Calculated properties

Compound; Symmetry; Case; Theory; Remark; Formation energy per atom [eV/atom]; measured
CrB-type YSi; Cmcm; -; r²SCAN+D3(BJ)-ATM; -; -0.95; formation enthalpy = -135 kJ/mol (298 K)
monoclinic zirconium niobium selenide ZrNbSe4; P2/m; -; MACE-MPA-0 (machine-learned potential); doubtful: it includes the strain energy of another functional's geometry; -1.05; -
rhombohedral BaAl2B2O7; R32; -; MACE-MPA-0+D3(BJ) (machine-learned potential); -; -3.01; -
HfSe2I2; P-1; -; LDA; doubtful: it includes the strain energy of another functional's geometry; -1.06; -
cubic V-Ir-Rh compound V12IrRh3; Fm-3; -; r2SCAN; -; -0.42; -
tetragonal Ca-Pd-Ag compound Ca5Pd4Ag; P4/mmm; -; HSE06; doubtful: it includes the strain energy of another functional's geometry; -0.66; -
Cs3Tl2GaO6; C2/m; -; LDA; doubtful: it includes the strain energy of another functional's geometry; -1.52; -
GaSn2As; I-42d; -; BEEF-vdW; -; -0.05; -
LaNb2Al4; I4/mmm; -; r²SCAN+SOC; -; -0.40; -
hexagonal TbH3O3; P6_3/m; -; PBEsol; -; -1.98; -
cubic V-Mo-Cr compound V2MoCr; Fm-3m; -; MACE-MPA-0 (machine-learned potential); -; -0.07; -
Ca2LaFe3O9; P-3m1; -; BEEF-vdW; -; -2.17; -
LaPtNi3Pd; Imma; -; PBEsol; -; -0.46; -
orthorhombic silver gallium selenide; -; -; LAK; doubtful: it includes the strain energy of another functional's geometry; -0.58; AgGaSe2 (I-42d): formation enthalpy = -239.4 kJ/mol (298 K, EMF)
SrCa3Ru2Ga2; Cm; -; HSE06; -; -0.21; -
TaMo2S6; Cm; sheet, 1 layer; PET-OMat-S (machine-learned potential); doubtful: it includes the strain energy of another functional's geometry; -0.95; -
triclinic K2Sb2SSe3; P1; -; HSE06; -; -0.78; -
tetragonal IrPdNi4Ge4Si2; I4mm; -; LDA; -; -0.23; -
orthorhombic chromium disilicide; Fddd; -; LAK; doubtful: it includes the strain energy of another functional's geometry; -0.02; CrSi2 (P6222): formation enthalpy = -23.1 kcal/mol (298 K)
monoclinic rubidium mercury oxide Rb4Hg2O; C2/m; -; r2SCAN; -; -0.56; -
monoclinic lead cadmium sulfide PbCd3S4; Cm; -; optB86b-vdW; doubtful: it includes the strain energy of another functional's geometry; -0.62; -
CdZnGeO4; Cm; -; r²SCAN+rVV10; -; -1.60; -
monoclinic Hf2ZrS4Se2; Cm; -; PET-OMat-S+D3(BJ) (machine-learned potential); -; -1.58; -
monoclinic Sr4Ni4Sn2Si3Ge3; Cm; -; r2SCAN; -; -0.51; -